Calculated properties

compound; system; functional; remark; result
Ni(CH3N(CH3)CH2CHN(CH3)CH3)Cl2 adsorbed on Ni/Si-terminated NiSi(010) (axes b < a < c); -; rev-vdW-DF2; some starts fell apart, so it may be short-lived; "longest C-N bond length within the adsorbate 1.53 Å; C-C bond length within the adsorbate 1.53 Å; longest Ni-Cl bond length within the adsorbate 2.47 Å"
Al(iPr-amd)I adsorbed on Al-terminated NiAl(100); iPr-amd: N,N'-diisopropylacetamidinate; rev-vdW-DF2; some starts fell apart, so it may be short-lived; "longest C-N bond length within the adsorbate 1.58 Å; Al-I bond length within the adsorbate 2.58 Å"